Calculated properties

Crystal; Symmetry; Functional; V/N [Å³ per atom]
ScTiIrGa; P4mm; r²SCAN; 16.5